Calculated properties

amorphous SiO$_2$ with an orthorhombic Hf$_{0.5}$Zr$_{0.5}$O$_2$(100) overlayer, Zr atom (bonded to 6 O at 2.08 to 2.56 Å; 1.7 Å from the defect's centre; 6.3 Å into the orthorhombic Hf0.5Zr0.5O2 from the interface) at an O vacancy (charge -2; 5.7 Å into the orthorhombic Hf0.5Zr0.5O2 from the interface) in a stack / r2SCAN ΔSCF on HSE06 geometries (remark: atoms' shifts narrowly missed their lab check; one small model of the interface; the alloy is an ordered stand-in) / core-level Zr 3d binding-energy shift (relative to the mean line inside the orthorhombic Hf0.5Zr0.5O2 without the defect): -2.31 eV
monoclinic ZrO2 (space group P21/c), Si on Zr's site next to interstitial H, charge +1, atom: Zr with 7 O at 2.03 to 2.52 Å, 3.1 Å from the defect / HSE06 ΔSCF on r2SCAN geometries (remark: such values missed their lab check, which had only other elements) / ΔE$_B$(Zr 3d) relative to the perfect crystal: 0.59 eV